{"formula": "interstitial O in non-crystalline In-Zn oxide of metal ratio In:Zn = 1:2", "case": "at a site where it rests at charge 0 as a peroxide ion, with O bonded to Zn at 1.97 Å, Zn at 2.08 Å, and O bonded to In at 2.13 Å, In at 2.23 Å, Zn at 2.42 Å", "xc": "r2SCAN", "remark": "a learned potential made the glass; not checked against measurements, and a related check on crystals missed; a single hole may be bound too weakly; one site in one model", "effective U of the defect [eV]": -0.01}
{"formula": "interstitial H near the interface of Si4O5N2 on Si(001)", "case": "2.5 Å into the Si from interface 2, bonded to 2 Si at charge +1, bonded to 1 Si at charge -1", "xc": "HISS", "remark": "one site in one model; its depth differs with its charge; the same calculation in HSE06 missed its lab check", "U_eff (q = 0) [eV]": -0.08}